Simulation summary

When the P_O defect in α-Ga2O3 (+5 charge state, P relaxes to an interstitial-like position next to the vacated site) is calculated with hybrid DFT (HSE06), the P self-force constant along the softest principal axis is 6.0 eV/Å², the middle eigenvalue of the on-site force-constant matrix of P is 38.4 eV/Å² and the on-site force constant of P along the stiffest direction is 53.9 eV/Å².
We ran DFT (r2SCAN) on the P_Be defect in α-BeO (in the q = +1 charge state) and found that its P self-force constant along the softest principal axis is 22.7 eV/Å², its middle eigenvalue of the on-site force-constant matrix of P is 27.7 eV/Å² and its on-site force constant of P along the stiffest direction is 33.5 eV/Å².